First-principles data

Within r2SCAN meta-GGA, Zr3TiNi2 (space group Fmm2) is found to have an occupied Ni d-band width (central 80% of states) of 2.03 eV.